## ZrCuIn (P63mc)
r2SCAN+SOC results
density of electronic states g(E) within roughly 0.2 eV on either side of the Fermi level: 0.266 states/eV per atom

## Zr3NbAl2C2 (P3m1, #156)
r²SCAN results
density of electronic states g(E) within roughly 0.2 eV on either side of the Fermi level: 0.358 states/eV per atom

## La2Au (P-3m1, #164)
r²SCAN results
density of electronic states g(E) within roughly 0.2 eV on either side of the Fermi level: 1.022 states/eV per atom
orientationally averaged unscreened plasma frequency: 3.521 eV
unscreened plasma energy in the basal plane: 3.393 eV
c-axis Drude plasma frequency: 3.762 eV
direction-averaged ρλ: 17.37 10⁻¹⁶ Ω m²
resistivity–mean free path product in the basal plane: 18.77 10⁻¹⁶ Ω m²

## SrAuCuGe2 (I-4m2, #119), (001) biaxial strain, ε = +0.75%
LDA results
density of electronic states g(E) within roughly 0.2 eV on either side of the Fermi level: 0.306 states/eV per atom
total energy per atom referenced to zero strain: 0.663 meV per atom
mean in-plane normal stress in the tension-positive convention: 0.965 GPa

## VAg2 (P6/mmm, #191)
WC results
remark: not the ground state; doubtful
density of electronic states g(E) within roughly 0.2 eV on either side of the Fermi level: 0.663 states/eV per atom
mean Fermi speed: 2.645 10⁵ m/s

## Ti3NbNi2 (P4/mmm, #123)
optB86b-vdW results
density of electronic states g(E) within roughly 0.2 eV on either side of the Fermi level: 1.300 states/eV per atom

## RuAl3 (P-3m1, #164)
vdW-DF-cx results
density of electronic states g(E) within roughly 0.2 eV on either side of the Fermi level: 0.562 states/eV per atom

## PdNiAgIn2 (P3m1, #156), under an applied pressure of 4 GPa
PBEsol results
density of electronic states g(E) within roughly 0.2 eV on either side of the Fermi level: 0.519 states/eV per atom
orientationally averaged unscreened plasma frequency: 6.315 eV
unscreened plasma energy in the basal plane: 6.702 eV
c-axis Drude plasma frequency: 5.462 eV
direction-averaged ρλ: 9.294 10⁻¹⁶ Ω m²
resistivity–mean free path product in the basal plane: 8.663 10⁻¹⁶ Ω m²